| Formula | Symmetry | System | Method | Result |
|---|---|---|---|---|
| ZnFe6Ge | #123 | under biaxial strain of +1.6% in the (001) plane, other dimensions fixed | SevenNet-0 (machine-learned potential) | energy relative to the unstrained cell 7.303 meV/atom; mean in-plane stress, positive in tension 5.757 GPa |
| zinc-blende InP | F-43m | -2.25% biaxial strain in the (110) plane, other dimensions held | r²SCAN | energy relative to the unstrained cell 14.11 meV/atom; mean in-plane stress, positive in tension -4.045 GPa |
| wurtzite cadmium selenide | #186 | (10-10) in-plane biaxial strain of -2% | TPSS | energy relative to the unstrained cell 4.885 meV/atom; mean in-plane stress, positive in tension -1.247 GPa |
| ZnMg3O4 | #129 | (001) in-plane biaxial strain of -2.25% | r²SCAN | energy relative to the unstrained cell 11.02 meV/atom; mean in-plane stress, positive in tension -8.606 GPa |
| ZnMg4S2Se3 | #44 | (001) in-plane biaxial strain of +0.75% | PET-MAD-S 1.6 (machine-learned potential) | energy relative to the unstrained cell 0.496 meV/atom; mean in-plane stress, positive in tension 0.424 GPa |
| Ga4TeSeS2 | Cm | +2% biaxial strain in the (100) plane | r²SCAN+D3(BJ) | energy relative to the unstrained cell 7.023 meV/atom; mean in-plane stress, positive in tension 2.183 GPa |
| In2ScYN4 | #12 | under biaxial strain of +2.4% in the (001) plane, other dimensions fixed | MACE-MPA-0 (machine-learned potential) | energy relative to the unstrained cell 14.64 meV/atom; mean in-plane stress, positive in tension 7.081 GPa |
| Ag8SF6 | R-3 | +1% biaxial strain in the (10-10) plane | r²SCAN+rVV10 | energy relative to the unstrained cell 0.248 meV/atom; mean in-plane stress, positive in tension 0.258 GPa |
| SnGe2Si5 | P-42m | +1% uniaxial strain along [001] | LAK | energy relative to the unstrained cell 0.821 meV/atom; uniaxial stress, positive in tension 1.162 GPa |
| Si3GeTe4I4 | #1 | (010) in-plane biaxial strain of -0.75% | PET-OMat-S+D3(BJ) (machine-learned potential) | energy relative to the unstrained cell 0.417 meV/atom; mean in-plane stress, positive in tension -0.256 GPa |
| CsClF6 | #148 | (0001) in-plane biaxial strain of -1.6% | SevenNet-l3i5 (machine-learned potential) | energy relative to the unstrained cell 0.518 meV/atom; mean in-plane stress, positive in tension -0.283 GPa |
| gamma-triphosphorus pentanitride | - | -3% [100] uniaxial strain | PET-MAD-S 1.6 (machine-learned potential) | energy relative to the unstrained cell 23.35 meV/atom; uniaxial stress, positive in tension -27.43 GPa |
| AlGa4BN6 | #146 | +2% [0001] uniaxial strain, lateral dimensions fixed | r²SCAN | energy relative to the unstrained cell 5.261 meV/atom; uniaxial stress, positive in tension 8.161 GPa |
| Ba4SSe3 | Cmmm | +2.4% biaxial strain in the (100) plane, other dimensions held | r²SCAN | energy relative to the unstrained cell 11.48 meV/atom; mean in-plane stress, positive in tension 2.028 GPa |
| Co4MoTi5 | #123 | under biaxial strain of +1.5% in the (110) plane, other dimensions fixed | MACE-MPA-0 (machine-learned potential) | energy relative to the unstrained cell 6.427 meV/atom; mean in-plane stress, positive in tension 4.818 GPa |
| ZnCdTe2 | #160 | under +6.75% shear between [1-100] and [0001] | PBEsol | energy relative to the unstrained cell 6.725 meV/atom; shear stress 1.011 GPa |